Q: What does HSE06 hybrid DFT give for a Sb atom occupying a Ga lattice site (Sb$_{\mathrm{Ga}}$) in wurtzite GaN (charge +1, spin 1/2, about C3v symmetry, nucleus: Ga with 4 N at 1.92 to 1.97 Å, 3.88 Å from the atom with the most spin, mean of 6 alike) (remark: the isotropic part lacks core polarization)?
A: The gallium-69 hyperfine parameter along the principal axis of weakest coupling is -6.66 MHz, the middle principal value of A(⁶⁹Ga) by magnitude is -7.90 MHz and the principal value of A(⁶⁹Ga) with the greatest magnitude is -8.04 MHz.